Computed values

r2SCAN meta-GGA predicts that a defect pair of N on the O site and Li at an interstitial site in monoclinic hafnium oxide (charge 0, on the O site with 4 Hf at 2.14 to 2.25 Å, atom: Hf with 6 O at 2.10 to 2.28 Å, 1 N at 2.14 Å and 1 Li at 2.40 Å, 2.1 Å from the defect) has a Bader charge of Hf (ground state) of 2.56 e and a change in the Bader charge of Hf (from the perfect crystal) of -0.09 e.